First-principles data

amorphous In-Ga-Zn-O (In:Ga:Zn = 1:2:1), O atom (neighbours Ga at 1.89 Å (which has 4 O), Ga at 1.90 Å (4 O), Ga at 1.96 Å (3 O); 2.48 Å from the defect) at an O vacancy holding one H (charge 0; as H on metal; the missing O was bonded to 1 In, 1 Ga and 1 Zn; nearest metals Ga at 1.8 Å, Zn at 2.2 Å, In at 2.5 Å, Zn at 3.2 Å and Ga at 3.2 Å) | LAK on r2SCAN geometries (remark: not checked against measurements; a learned potential made the glass; this form is never the stable one in HSE06) | isotropic ¹⁷O hyperfine coupling: -113 MHz | principal ¹⁷O hyperfine value (smallest in size): -101 MHz | principal ¹⁷O hyperfine value (middle in size): -101 MHz | principal ¹⁷O hyperfine value (largest in size): -136 MHz
a-GaZnO (Ga:Zn = 1:5), O atom (neighbours Ga at 1.91 Å (which has 3 O), Zn at 1.92 Å (3 O), Zn at 2.04 Å (4 O), Zn at 2.33 Å (5 O); 3.12 Å from the defect) at an O vacancy holding one H (charge 0; as H on metal; the missing O was bonded to 1 Ga and 2 Zn; nearest metals Ga at 1.8 Å, Zn at 1.9 Å, Zn at 1.9 Å, Zn at 3.2 Å and Zn at 3.3 Å) | LAK on r2SCAN geometries (remark: not checked against measurements; a learned potential made the glass; it may ionize in a larger cell; this form is never the stable one in HSE06) | isotropic ¹⁷O hyperfine coupling: -92.0 MHz | principal ¹⁷O hyperfine value (smallest in size): -80.0 MHz | principal ¹⁷O hyperfine value (middle in size): -80.0 MHz | principal ¹⁷O hyperfine value (largest in size): -115 MHz
amorphous Ga-Zn oxide (Ga:Zn = 5:1), O atom (neighbours Ga at 1.82 Å (which has 3 O), Ga at 1.82 Å (4 O), Zn at 2.17 Å (4 O); 2.9 Å from the defect) at an O vacancy with one H 2.3 Å away (charge 0; as H on metal; the missing O was bonded to 3 Ga; the metals nearest to the vacant site are Ga at 1.8 Å, Ga at 2.0 Å, Ga at 2.2 Å, Ga at 3.1 Å and Zn at 3.4 Å) | r²SCAN (remark: not checked against measurements; a learned potential made the glass; this form is never the stable one in HSE06) | isotropic ¹⁷O hyperfine coupling: -37.0 MHz | principal ¹⁷O hyperfine value (smallest in size): -25.0 MHz | principal ¹⁷O hyperfine value (middle in size): -25.6 MHz | principal ¹⁷O hyperfine value (largest in size): -60.3 MHz
amorphous Ga2O3, O atom (neighbours Ga at 1.88 Å (which has 4 O), Ga at 1.89 Å (4 O), Ga at 2.09 Å (4 O); 2.35 Å from the defect) at an O vacancy with one H 2.5 Å away (charge 0; as H on metal; the missing O was bonded to 3 Ga; the metals nearest to the vacant site are Ga at 1.8 Å, Ga at 1.8 Å, Ga at 2.5 Å, Ga at 3.1 Å and Ga at 3.4 Å) | r²SCAN (remark: not checked against measurements; a learned potential made the glass; this form is never the stable one in HSE06) | isotropic ¹⁷O hyperfine coupling: -84.0 MHz | principal ¹⁷O hyperfine value (smallest in size): -74.0 MHz | principal ¹⁷O hyperfine value (middle in size): -74.0 MHz | principal ¹⁷O hyperfine value (largest in size): -103 MHz
amorphous In-Ga-Zn-O (In:Ga:Zn = 1:1:4), O atom (neighbours Ga at 1.87 Å (which has 3 O), Zn at 1.95 Å (4 O), Zn at 1.95 Å (4 O); 3.22 Å from the defect) at an O vacancy with one H 2.5 Å away (charge 0; as H on metal; the missing O was bonded to 1 In, 1 Ga and 2 Zn; the metals nearest to the vacant site are Ga at 1.8 Å, Zn at 2.1 Å, In at 2.4 Å, Zn at 2.5 Å and Ga at 3.3 Å) | LAK on r2SCAN geometries (remark: not checked against measurements; a learned potential made the glass; this form is never the stable one in HSE06) | isotropic ¹⁷O hyperfine coupling: -50.5 MHz | principal ¹⁷O hyperfine value (smallest in size): -37.4 MHz | principal ¹⁷O hyperfine value (middle in size): -37.7 MHz | principal ¹⁷O hyperfine value (largest in size): -76.3 MHz
a-InGaO (In:Ga = 1:5), O atom (neighbours Ga at 1.82 Å (which has 3 O), Ga at 1.87 Å (4 O), Ga at 1.91 Å (5 O); 3.06 Å from the defect) at an O vacancy holding one H (charge 0; as H on metal; the missing O was bonded to 1 In and 2 Ga; nearest metals Ga at 1.8 Å, Ga at 2.2 Å, In at 2.2 Å, Ga at 2.9 Å and Ga at 3.3 Å) | r²SCAN (remark: not checked against measurements; a learned potential made the glass; it may ionize in a larger cell; this form is never the stable one in HSE06) | isotropic ¹⁷O hyperfine coupling: -58.1 MHz | principal ¹⁷O hyperfine value (smallest in size): -50.4 MHz | principal ¹⁷O hyperfine value (middle in size): -50.7 MHz | principal ¹⁷O hyperfine value (largest in size): -73.1 MHz